## interstitial O near the interface of amorphous SiO2 on amorphous InGaZnO4, 5.1 Å into the amorphous InGaZnO4 from interface 1, bonded to 1 O at charge +2, bonded to 1 Ga + 1 In + 1 Zn at charge 0
r2SCAN results
remark: one site in one model; the glass itself may hold the carrier; includes a wider rearrangement of the stack; the defect moves or rebonds away from this site; not converged with the cell's size; its depth differs with its charge; the same calculation in HSE06 missed its lab check
+2/0 trap level above the valence band edge of amorphous InGaZnO₄: 0.70 eV

## reaction Ir(acac)3(g) + 9 O3(g) → Ir(s) + 15 CO(g) + 21/2 H2(g) + 9 O2(g), acac: acetylacetonate
ωB97M(2) with measured sublimation enthalpies results
remark: the same calculation in ωB97M-V missed its lab check
enthalpy change of the reaction at 298 K: -21.66 eV

## Mg adatom on Rh(110)
transition-state theory on RPBE with PBEsol's prefactor results
remark: the same calculation in r2SCAN+rVV10 missed its lab check on barriers
per-path rate constant for hopping in the direction with the second-lowest barrier at 25 °C: 4.9e-06 s⁻¹
per-path rate constant for hopping in the direction with the second-lowest barrier at 100 °C: 0.020 s⁻¹
per-path rate constant for hopping in the direction with the second-lowest barrier at 250 °C: 260 s⁻¹
per-path rate constant for hopping in the direction with the second-lowest barrier at 400 °C: 50000 s⁻¹

## zincite (ZnO), zinc-site iridium, most stable geometry for each charge state
r2SCAN results
remark: not checked against measurements
lowest principal elastic dipole moment at charge +1 and E_F = E_v (positive sign: defect expands the lattice): 4.4 eV
median eigenvalue of P_ij for q = +1 and E_F = E_v (positive = lattice expansion): 8.5 eV
largest elastic dipole eigenvalue at charge +1, Fermi energy at the valence-band maximum (positive if the lattice expands): 13.2 eV

## Al transport along the (101̄2)/[12̄10] symmetric tilt grain boundary in hexagonal close-packed Ru
RPBE results
remark: the same calculation in r2SCAN missed its lab check; may depend on the cell's width
Al interstitial(cy) migration barrier along [101̄1̄]: 1.45 eV

## aniline adsorbed on GaN(10-10), with one F on each top Ga and one H on each top N, molecular adsorption, coverage 1.01 nm⁻²
ωB97M-V//r²SCAN+rVV10 results
remark: not checked against measurements
ΔE_ads (negative means binding): -0.99 eV

## single Co atom adsorbed at the B step edge (triangular microfacet) of Ti(0001)
transition-state theory on RPBE with PBEsol's prefactor results
remark: the same calculation in r2SCAN+rVV10 missed its lab check on barriers; only a scale, as the barrier is under 3 kT
adatom jump rate per path on the terrace at 400 °C: 1.6e+11 s⁻¹

## monoclinic HfO₂ (P2₁/c, no. 14), hafnium-site scandium, q = +1, S = 1, approximate C1 symmetry
DD-PBE0 on HSE06 geometries results
remark: a lower, rearranged state exists
total hafnium spin population: -0.06 electrons
total oxygen spin population: 2.07 electrons
total scandium spin population: -0.02 electrons

## gaseous NiCpH, name: (cyclopentadienyl)hydridonickel
G0W0@ωB97X-D3(BJ)//ωB97X-D3(BJ) results
remark: not checked against measurements
ionization energy of occupied level 7, counted from the highest, degenerate levels grouped: 10.1 eV
ionization energy of occupied level 8, counted from the highest, degenerate levels grouped: 10.9 eV
ionization energy of occupied level 9, counted from the highest, degenerate levels grouped: 11.3 eV
ionization energy of occupied level 10, counted from the highest, degenerate levels grouped: 11.9 eV
ionization energy of occupied level 11, counted from the highest, degenerate levels grouped: 12.8 eV
ionization energy of occupied level 12, counted from the highest, degenerate levels grouped: 13.0 eV

## amorphous gallium zinc oxide with an atomic Ga:Zn ratio of 1:2, O atom (bonded to 4 Zn; 3.83 Å from the defect) at interstitial H (charge -1; as H on metal; nearest metals Zn at 1.6 Å, Zn at 1.6 Å, Ga at 3.0 Å, Zn at 3.5 Å and Zn at 3.6 Å)
LAK on r²SCAN geometries results
remark: such values missed their lab check; a learned potential made the glass; usually not the lowest form at this charge; includes a lasting rearrangement of the glass
¹⁷O quadrupolar coupling constant C_Q: 0.91 MHz

## aqueous Ga(OH)₂(H₂O)-OGa(OH)₂(H₂O) + NH₃ reaction (Ga–O cleavage, Ga₂O₃ cluster model), 3 added explicit waters, c(etchant) = 1 mol/L, via initial addition of the new group to the metal
ωB97M-V/SMD//B3LYP-D4 results
remark: this method missed its lab check; includes the metal's uptake of water; the metal may hold too few waters; forms with a further bridge, which can be much lower, were left out
ΔG(INT) relative to isolated reactants (bond unbroken, new metal-bound group other than H₂O, T = 25 °C): -20.5 kJ/mol
Gibbs energy at 25 °C of the second transition state, where the gallium–oxygen bond breaks, referenced to infinitely separated reactants: 3.1 kJ/mol

## cubic diamond (C), complex formed by a substitutional oxygen impurity and a substitutional magnesium impurity, charge +2, spin 1, about C3v symmetry, nucleus: C with 4 C at 1.53 to 1.54 Å, 3.71 Å from the atom with the most spin, mean of 6 alike
r²SCAN on HSE06 geometries results
remark: in a test radical the isotropic part was over 25% off the all-electron value
carbon-13 contact hyperfine coupling: 2.72 MHz
¹³C anisotropic hyperfine parameter b (A∥ = a + 2b): 0.93 MHz